{"compound": "Al4NiTi", "space_group": "I212121", "method": "SevenNet-0 (machine-learned potential)", "highest Gamma-point phonon wavenumber of the calculated cell [cm^-1]": 366.3, "relative energy vs. F222 ordering [meV atom⁻¹]": -74.89}
{"compound": "O4SiSn", "space_group": "P4122", "method": "MACE-MPA-0 (machine-learned potential)", "highest Gamma-point phonon wavenumber of the calculated cell [cm^-1]": 1102, "relative energy vs. F-43m ordering [meV atom⁻¹]": 13.82}
{"compound": "Mg3O4Ta", "space_group": "Cmmm", "method": "SevenNet-0 (machine-learned potential)", "highest Gamma-point phonon wavenumber of the calculated cell [cm^-1]": 554.7}
{"compound": "BiO7SbTe2", "space_group": "C2/m", "method": "MACE-MPA-0 (machine-learned potential)", "highest Gamma-point phonon wavenumber of the calculated cell [cm^-1]": 673.2, "relative energy vs. C2 ordering [meV atom⁻¹]": 2.569}